DFT results

AuCu2Sn (I-4m2, #119); LDA (remark: doubtful); mean Fermi velocity 9.169 10⁵ m/s
MgIn2SnN4 (I-42m, #121); HSE06; elastic constant C13 118.9 GPa; elastic constant C33 184.5 GPa; elastic constant C44 97.15 GPa; Poisson's ratio (Hill average) 0.305; longitudinal speed of sound in a polycrystal 6.065 km/s; transverse speed of sound in a polycrystal 3.214 km/s
BaAuIn (P-6m2, #187); HSE06; elastic Debye temperature 144.0 K
beta-SeO2, +1.6% biaxial strain in the (001) plane, other dimensions held; GW (G0W0@r²SCAN); calculated smallest direct gap 5.793 eV
SrNiF6 (R-3m, #166); PBEsol+SOC; calculated band gap 1.38 eV
NaCuC2 (P4/mmm, #123), +0.5% uniaxial strain along [100]; r²SCAN+D4 (remark: without LO-TO splitting); top optical phonon 2004 cm-1
CdAu2GeS2Se2 (C2, #5); r2SCAN; mean electron mass 0.54 m_e
V3Cu (Cmmm, #65), at 5 GPa; HSE06; calculated band gap 0.00 eV
Li2Al2Se3Te (C2, #5); HSE06; calculated band gap 3.52 eV
Nb2Ir3Pt3 (Fmmm, #69); HSE06; calculated band gap 0.00 eV
Ti3W5 (Im-3m, #229); PET-OMAD-S (machine-learned potential) (remark: without LO-TO splitting); top optical phonon 293 cm-1
In2SiO (I-42d, #122); MACE-MPA-0 (machine-learned potential) (remark: without LO-TO splitting); top optical phonon 311 cm-1